DFT results

r2SCAN run on a-InZnO (In:Zn = 1:2), Zn atom (bonded to 4 O; 2.63 Å from the defect) at an O vacancy holding two H (charge +2; as one H on metal and a hydroxyl; the missing O was bonded to 1 In and 3 Zn; nearest metals Zn at 1.9 Å, Zn at 2.0 Å, In at 2.2 Å, Zn at 2.2 Å and Zn at 2.8 Å) (remark: such values missed their lab check; a learned potential made the glass; the sign means little, as η is near 1) finished: ⁶⁷Zn quadrupolar coupling constant C_Q = -15.7 MHz, η_Q = 0.92
HSE06 on r2SCAN geometries run on a-GaZnO (Ga:Zn = 1:5), Zn atom (bonded to 4 O; 3.38 Å from the defect) at an O vacancy holding one H (charge +1; as H on metal; the missing O was bonded to 1 Ga and 3 Zn; nearest metals Ga at 1.7 Å, Zn at 2.0 Å, Zn at 2.3 Å, Zn at 2.4 Å and Zn at 3.4 Å) (remark: such values missed their lab check; a learned potential made the glass) finished: ⁶⁷Zn quadrupolar coupling constant C_Q = -14.0 MHz
HSE06 on r2SCAN geometries run on a-GaZnO (Ga:Zn = 1:2), Zn atom (bonded to 4 O; 3.27 Å from the defect) at an O vacancy with one H 4.0 Å away (charge -1; as H on metal; the missing O was bonded to 1 Ga and 2 Zn; the metals nearest to the vacant site are Zn at 1.4 Å, Zn at 1.7 Å, Ga at 2.1 Å, Ga at 3.1 Å and Zn at 3.2 Å) (remark: such values missed their lab check; a learned potential made the glass; metals trap two of the electrons, and in HSE06 such forms are almost never as stable as charge +1) finished: ⁶⁷Zn quadrupolar coupling constant C_Q = -14.2 MHz